Calculated properties

antiparallel bilayer ZrSe2 halfway between the AbC AcB and AbC BaC stackings, registry given bottom first, anions in caps, applied Ez = D/ε0 with z pointing up, frozen ions by rev-vdW-DF2 (remark: not checked against measurements) → relative stacking energy in a -2 V/nm applied field (AbC AcB set to zero) 11.79 meV per unit cell, relative stacking energy in a -1 V/nm applied field (AbC AcB set to zero) 12.49 meV per unit cell, relative stacking energy in a -0.4 V/nm applied field (AbC AcB set to zero) 12.87 meV per unit cell, relative stacking energy in a 0 V/nm applied field (AbC AcB set to zero) 13.12 meV per unit cell, relative stacking energy in a 0.4 V/nm applied field (AbC AcB set to zero) 13.36 meV per unit cell, relative stacking energy in a 1 V/nm applied field (AbC AcB set to zero) 13.70 meV per unit cell